Calculated properties

r²SCAN+D3(BJ)-ATM predicts that a neutral Pd vacancy (site 2 of 5) in Pd12Ag3Cu [P4/mmm] (32-atom cell) has an average DOS within approximately ±0.4 eV of the Fermi level of 0.910 states/eV per atom. DFT-r2SCAN predicts that TiFe4In [F-43m] (remark: doubtful) has an average DOS within approximately ±0.4 eV of the Fermi level of 0.762 states/eV per atom, a spin polarization near E<sub>F</sub> of -32.27 % and a highest spin magnetic moment among all atomic sites of 2.431 μB. DFT (LDA) gives PdAg<sub>15</sub> [#187] an average DOS within approximately ±0.4 eV of the Fermi level of 0.307 states/eV per atom. DFT-PBEsol predicts that Pt<sub>2</sub>Pd<sub>13</sub> [#2] has an average DOS within approximately ±0.4 eV of the Fermi level of 1.695 states/eV per atom. DFT-HSE06 predicts that HfAg<sub>5</sub> [#123] has an average DOS within approximately ±0.4 eV of the Fermi level of 0.435 states/eV per atom. r²SCAN+rVV10 predicts that Ti<sub>6</sub>AlSn [#164] has an average DOS within approximately ±0.4 eV of the Fermi level of 0.972 states/eV per atom. DFT-HSE06 predicts that a neutral Al antisite on the Ga site (AlGa) (site 3 of 3) in Sc<sub>2</sub>Ga<sub>8</sub>Al [#123] (44-atom supercell) has an average DOS within approximately ±0.4 eV of the Fermi level of 0.299 states/eV per atom. r²SCAN+D4 gives a neutral Ag self-interstitial (Ag<sub>i</sub>) in Ag<sub>9</sub>In<sub>4</sub> [#215] (52-atom supercell) (remark: doubtful) an average DOS within approximately ±0.4 eV of the Fermi level of 0.242 states/eV per atom. DFT-HSE06 gives Mg3Ni8Sn [Cm] an average DOS within approximately ±0.4 eV of the Fermi level of 0.588 states/eV per atom. r²SCAN+D3(BJ) predicts that Nb<sub>6</sub>C<sub>3</sub>N [#146] has an average DOS within approximately ±0.4 eV of the Fermi level of 0.420 states/eV per atom. rev-vdW-DF2 predicts that Ta<sub>3</sub>WS<sub>6</sub>Te<sub>2</sub> [#1] has an average DOS within approximately ±0.4 eV of the Fermi level of 0.525 states/eV per atom. r²SCAN+D4 gives Mg<sub>2</sub>Cu<sub>3</sub>Ga [#194] (remark: doubtful) an average DOS within approximately ±0.4 eV of the Fermi level of 0.242 states/eV per atom. r²SCAN+SOC predicts that a neutral Rh antisite on the Si site (RhSi) in MgRhSi<sub>2</sub> [#63] (32-atom supercell) has an average DOS within approximately ±0.4 eV of the Fermi level of 0.302 states/eV per atom. N12 predicts that a Hg substitutional on Au (HgAu) (5-fold site) in Sr<sub>2</sub>Au<sub>3</sub>Zn<sub>4</sub>Al [#21] (site fraction 1/9) has an average DOS within approximately ±0.4 eV of the Fermi level of 0.442 states/eV per atom. DFT-PBEsol gives Cu substituting for Nb in Nb2C [P-3m1] (1 in 18) an average DOS within approximately ±0.4 eV of the Fermi level of 0.482 states/eV per atom. DFT (LDA) gives a neutral missing Hf atom (VHf) (site 1 of 2) in Hf<sub>3</sub>Ta<sub>2</sub>C<sub>5</sub> [#12] (30-atom supercell) an average DOS within approximately ±0.4 eV of the Fermi level of 0.197 states/eV per atom. mBEEF gives YGa<sub>3</sub>As<sub>2</sub>N<sub>2</sub> [#25] an average DOS within approximately ±0.4 eV of the Fermi level of 0.108 states/eV per atom. r²SCAN+rVV10 predicts that an Ir substitutional on Co (IrCo) in α′-CoFe (site fraction 1/16) has an average DOS within approximately ±0.4 eV of the Fermi level of 0.464 states/eV per atom, a spin polarization near E<sub>F</sub> of -43.11 %, a total spin magnetic moment of the cell of 76.57 μB and a highest spin magnetic moment among all atomic sites of 3.126 μB. DFT-HSE06 gives a Rh substitutional on Fe (RhFe) in L12 FePd<sub>3</sub> (site fraction 1/8) an average DOS within approximately ±0.4 eV of the Fermi level of 0.427 states/eV per atom, a spin polarization near E<sub>F</sub> of -42.31 % and a highest spin magnetic moment among all atomic sites of 3.808 μB. MVS predicts that ordered In<sub>0.75</sub>Al<sub>0.25</sub>P [#166] has an average DOS within approximately ±0.4 eV of the Fermi level of 0.339 states/eV per atom. DFT-PBEsol gives a neutral missing Cr atom (VCr) in CrMnFeGa [#216] (32-atom supercell) (remark: doubtful) an average DOS within approximately ±0.4 eV of the Fermi level of 1.028 states/eV per atom, a spin polarization near E<sub>F</sub> of -43.92 %, a total spin magnetic moment of the cell of 5.961 μB and a highest spin magnetic moment among all atomic sites of 1.808 μB. optB88-vdW gives Ta<sub>5</sub>GaSi<sub>2</sub> [#140] an average DOS within approximately ±0.4 eV of the Fermi level of 0.290 states/eV per atom. DFT-HSE06 gives a neutral Kr interstitial defect (Kr<sub>i</sub>) in Sr<sub>2</sub>Ga<sub>2</sub>Ge [#12] (30-atom supercell) an average DOS within approximately ±0.4 eV of the Fermi level of 0.293 states/eV per atom. r²SCAN+D3(BJ) predicts that a Sb substitutional on vanadium (Sb<sub>V</sub>) (next to 1 S and 5 Se) in Mo<sub>2</sub>V<sub>2</sub>S<sub>5</sub>Se<sub>3</sub> [#6] (site fraction 1/4) has an average DOS within approximately ±0.4 eV of the Fermi level of 0.398 states/eV per atom, a spin polarization near E<sub>F</sub> of -2.37 % and a highest spin magnetic moment among all atomic sites of 0.956 μB.